formula & space group & case & theory & remark & result \\
\hline
Ti2W3Ni & C2 & - & DFT-r2SCAN & - & calculated band-gap energy 0.00 eV \\
Hf₆CoGa₂ & #189 & at 4 GPa & DFT (LDA) & - & mean density of states in a window of roughly ±0.2 eV centred on E_F 1.049 states/eV per atom \\
ordered Zn₀.₅Hg₀.₅S₀.₂₅Se₀.₇₅ & #113 & - & DFT-r2SCAN & - & heat of formation -0.53 eV/atom \\
V7Cu & I4/mmm & - & TM & - & calculated band-gap energy 0.00 eV \\
Ni₃Ge₄ & #166 & - & DFT-r2SCAN & - & V/N 14.3 Å³/atom \\
Au₂CuIn₄ & #166 & - & DFT-HSE06 & - & V/N 22.2 Å³/atom \\
ordered Ta₀.₅Nb₀.₅N & #164 & +0.75% biaxial strain in the (11-20) plane & DFT-r2SCAN & doubtful & mean Fermi velocity ⟨v_F⟩ 4.478 10⁵ m/s \\
MoPt & #51 & - & WC & - & mean density of states in a window of roughly ±0.2 eV centred on E_F 0.743 states/eV per atom; mean Fermi velocity ⟨v_F⟩ 3.679 10⁵ m/s \\
YSc₂Ge₄ & #71 & - & DFT (LDA) & - & mean density of states in a window of roughly ±0.2 eV centred on E_F 0.375 states/eV per atom \\
ordered Ba₀.₅Sr₀.₅ZrO₃ & #160 & at 20 GPa & HISS+SOC & doubtful: the cell's symmetry or starting geometry may have kept it from a lower structure & calculated band-gap energy 5.87 eV \\
Zr₃Pt₂Si₄ & #12 & -0.75% biaxial strain in the (010) plane & DFT-r2SCAN & - & mean density of states in a window of roughly ±0.2 eV centred on E_F 0.274 states/eV per atom; energy relative to the unstrained structure 1.487 meV/atom; mean in-plane stress σ_∥ (positive = tensile) -1.935 GPa \\
CoFe₃Ni₄ & #123 & - & DFT-r2SCAN & - & net spin moment 1.65 μB per atom \\